Simulation summary

According to HSE06 on r²SCAN geometries, a Zn atom (neighbours O at 1.93, 2.02, 2.02 and 2.27 Å; H at 1.88 Å; nearest metal Zn at 2.96 Å; 1.88 Å from the defect) at an O vacancy with one H 2.3 Å away (charge 0; as H on metal; the missing O was bonded to 1 Ga and 2 Zn; the metals nearest to the vacant site are Ga at 1.6 Å, Zn at 2.0 Å, Zn at 2.7 Å, Ga at 3.0 Å and Ga at 3.7 Å) in low-density a-InGaZnO4 (ρ = 5.53 g/cm³) (remark: a learned potential made the glass; the structure isn't a minimum in HSE06; it may ionize in a larger cell; this form is never the stable one in HSE06) has an integrated s spin density within the atom's PAW sphere of 0.004 electrons, a n_p↑ − n_p↓ within the atomic PAW sphere of 0.010 electrons and an atomic d spin population ρ_d within the PAW radius of 0.009 electrons.

According to HSE06 on r²SCAN geometries, an O atom (neighbours Ga at 1.85 Å (which has 4 O), Ga at 2.03 Å (5 O), In at 2.21 Å (4 O); 3.55 Å from the defect) at an O vacancy with one H 3.4 Å away (charge 0; as H on metal; the missing O was bonded to 1 In, 2 Ga and 1 Zn; the metals nearest to the vacant site are In at 1.8 Å, Zn at 2.0 Å, Ga at 2.5 Å, Ga at 3.2 Å and Ga at 3.3 Å) in amorphous InGaZnO_x (In/Ga/Zn molar ratio 1/2/1) (remark: a learned potential made the glass; this form is never the stable one in HSE06) has an integrated s spin density within the atom's PAW sphere of 0.004 electrons and a n_p↑ − n_p↓ within the atomic PAW sphere of 0.054 electrons.

According to LAK on r²SCAN geometries, a Zn atom (neighbours O at 1.94, 1.96, 2.05 and 2.14 Å; nearest metal Ga at 2.89 Å; 5.11 Å from the defect) at an O vacancy with one H 2.9 Å away (charge 0; as H on metal; the missing O was bonded to 1 Ga and 3 Zn; the metals nearest to the vacant site are Zn at 1.7 Å, Zn at 1.9 Å, Ga at 3.4 Å, Zn at 3.4 Å and Ga at 3.6 Å) in amorphous Ga-Zn oxide (Ga:Zn = 1:2) (remark: a learned potential made the glass; this form is never the stable one in HSE06) has an integrated s spin density within the atom's PAW sphere of 0.002 electrons, a n_p↑ − n_p↓ within the atomic PAW sphere of 0.001 electrons and an atomic d spin population ρ_d within the PAW radius of 0.000 electrons.

According to DFT-r2SCAN, a Ga atom (neighbours O at 1.81, 1.82, 1.89 and 1.90 Å; nearest metal In at 2.85 Å; 6.15 Å from the defect) at an O vacancy holding one H (charge 0; as H on metal; the missing O was bonded to 3 Ga; nearest metals Ga at 1.8 Å, Ga at 2.1 Å, Ga at 2.3 Å, Zn at 2.8 Å and Ga at 3.1 Å) in amorphous InGaZnO_x (In/Ga/Zn molar ratio 1/4/1) (remark: a learned potential made the glass; this form is never the stable one in HSE06) has an integrated s spin density within the atom's PAW sphere of 0.008 electrons, a n_p↑ − n_p↓ within the atomic PAW sphere of 0.006 electrons and an atomic d spin population ρ_d within the PAW radius of 0.000 electrons.

According to HSE06 on r²SCAN geometries, an O atom (neighbours Zn at 1.82 Å (which has 3 O), Zn at 1.94 Å (4 O), Zn at 1.94 Å (4 O); 3.07 Å from the defect) at an O vacancy with one H 2.4 Å away (charge 0; as H on metal; the missing O was bonded to 1 Ga and 3 Zn; the metals nearest to the vacant site are Ga at 1.7 Å, Zn at 2.1 Å, Zn at 2.1 Å, Zn at 2.5 Å and Ga at 3.2 Å) in amorphous Ga-Zn mixed oxide with a molar Ga-to-Zn ratio of 1:5 (remark: a learned potential made the glass; this form is never the stable one in HSE06) has an integrated s spin density within the atom's PAW sphere of 0.004 electrons and a n_p↑ − n_p↓ within the atomic PAW sphere of 0.045 electrons.

According to HSE06 on r²SCAN geometries, an In atom (neighbours O at 2.03, 2.06, 2.16, 2.22 and 2.25 Å; nearest metal Ga at 3.04 Å; 7.1 Å from the defect) at an O vacancy holding one H (charge 0; as H on metal; the missing O was bonded to 2 In and 2 Ga; nearest metals Ga at 1.7 Å, Ga at 2.3 Å, In at 2.4 Å, In at 2.6 Å and Ga at 3.6 Å) in amorphous In-Ga mixed oxide with a molar In-to-Ga ratio of 1:2 (remark: a learned potential made the glass; it may ionize in a larger cell; this form is never the stable one in HSE06) has an integrated s spin density within the atom's PAW sphere of 0.007 electrons, a n_p↑ − n_p↓ within the atomic PAW sphere of 0.004 electrons and an atomic d spin population ρ_d within the PAW radius of 0.002 electrons.

At the HSE06 on r²SCAN geometries level, a Zn atom (neighbours O at 1.90, 1.99, 2.01 and 2.07 Å; nearest metal Zn at 2.81 Å; 4.48 Å from the defect) at an O vacancy holding one H (charge 0; as H on metal; the missing O was bonded to 2 Ga and 1 Zn; nearest metals Ga at 1.8 Å, Ga at 1.8 Å, Ga at 3.5 Å, Zn at 3.6 Å and Zn at 3.6 Å) in amorphous Ga-Zn mixed oxide with a molar Ga-to-Zn ratio of 1:1 (remark: a learned potential made the glass; this form is never the stable one in HSE06) shows an integrated s spin density within the atom's PAW sphere of 0.003 electrons, a n_p↑ − n_p↓ within the atomic PAW sphere of 0.002 electrons and an atomic d spin population ρ_d within the PAW radius of 0.001 electrons.

According to HSE06 on r²SCAN geometries, a Ga atom (neighbours O at 1.80, 1.84, 1.85 and 1.89 Å; nearest metal Ga at 2.95 Å; 4.45 Å from the defect) at an O vacancy (charge +1; the missing O was bonded to 2 Ga and 1 Zn; nearest metals Ga at 1.6 Å, Zn at 1.8 Å, Ga at 3.1 Å, Zn at 3.3 Å and Ga at 3.5 Å) in amorphous Ga-Zn oxide (Ga:Zn = 2:1) (remark: a learned potential made the glass; this form is never the stable one in HSE06) has an integrated s spin density within the atom's PAW sphere of 0.004 electrons, a n_p↑ − n_p↓ within the atomic PAW sphere of 0.004 electrons and an atomic d spin population ρ_d within the PAW radius of 0.001 electrons.